PBEsol gives P42/nmc tetragonal HfO₂, Gd on 6.25% of cation sites, compensating O vacancies on 1.56% of O sites (clamped to the polar phase's (111) plane at -2% biaxial strain, in its own lowest orientation, one quasi-random Hf30Gd2O63 cell) (remark: not checked against measurements; the tetragonal cell is distorted, and is tetragonal only on average) a shortest edge of the pseudocubic cell of 5.078 Å, a middle edge of the pseudocubic cell of 5.109 Å and a longest edge of the pseudocubic cell of 5.217 Å.

r²SCAN+rVV10 predicts that hydroxylated α-Al₂O₃(0001) (15.3 bridging OH per nm²) with adsorbed Si₅H₁₂ (coverage 0.73 per nm², intact) (remark: some Bader basins are ill defined) has a net Bader charge on the adsorbate of 0.02 e.

HSE06 on r²SCAN geometries gives a Ga atom (bonded to 4 O; 3.45 Å from the defect) at an O vacancy holding two H (charge +2; as one H on metal and a hydroxyl; the missing O was bonded to 2 Ga and 1 Zn; nearest metals Ga at 1.8 Å, Zn at 1.9 Å, Ga at 2.4 Å, In at 2.8 Å and Zn at 3.6 Å) in amorphous InGaZnO₄ quenched at 270 K/ps (remark: such values missed their lab check; a learned potential made the glass; includes a lasting rearrangement of the glass) a quadrupole coupling C_Q of ⁷¹Ga of -24.2 MHz.

a collision-limit estimate on ωB97M-V//PBE0-D3(BJ) with Lindemann falloff predicts that the gas-phase reaction Al(dmap)I2 → AlI2 + dmap (dmap: 1-dimethylamino-2-propoxide) (remark: not checked against measurements) has a log10 of an upper bound on the rate constant in s⁻¹ (300 °C, in 100 Pa of N2) of -32.2.

PBEsol gives pseudomorphic Zr on V(100) (remark: the same calculation in r2SCAN+rVV10 missed its lab check on wetting) an energy per atom to add monolayer 1 from the unstrained bulk metal (negative if it wets) of -0.45 eV, an energy per atom to add monolayer 2 from the unstrained bulk metal of 0.30 eV, an energy per atom to add monolayer 3 from the unstrained bulk metal of -0.13 eV, a change in surface energy from the first monolayer, against the bulk metal of -0.83 J/m², a binding energy per atom of the first monolayer against free atoms (positive if bound) of 7.24 eV and an energy per atom to bury the first monolayer under the substrate's top layer of 1.36 eV.

r²SCAN + Boltzmann transport with electron-phonon scattering gives ILa (P6₃/mmc, No. 194) (remark: this method missed its lab check on Hall coefficients for a constant mean free path; the structure isn't fully relaxed; without dispersion, so weakly bound layers or chains may lie too far apart; so anisotropic that a polycrystal's value can lie far from the mean) an ordinary weak-field Hall coefficient at 295 K (negative if electron-like) (field along a) of -17.5 ×10⁻¹⁰ m³/C, an ordinary weak-field Hall coefficient at 295 K (negative if electron-like) (field along c) of -17.1 ×10⁻¹⁰ m³/C, an ordinary weak-field Hall coefficient at 295 K (negative if electron-like) (averaged over directions) of -17.4 ×10⁻¹⁰ m³/C and a phonon-limited Hall mobility at 295 K (from the means over directions) of 49 cm²/(V s).

r²SCAN+rVV10 with its own Born charges and ε∞ gives YAlO₃ crystallized in a perovskite lattice (stress-free, space group Pnma, pseudocubic axes a ≤ b ≤ c, single domain at 0 K and fixed strain) a static permittivity along a of 15.9, a static permittivity along b of 16.4 and a static permittivity along c of 16.4.

HSE06 on r²SCAN+rVV10 geometries predicts that NaCl-type AlN with Sc substituting 25% of the cations (stress-free, one quasi-random Al36Sc12N48 cell) (remark: the same calculation in r2SCAN+rVV10 missed its lab check) has an energy relative to the wurtzite phase of 171.3 meV per formula unit.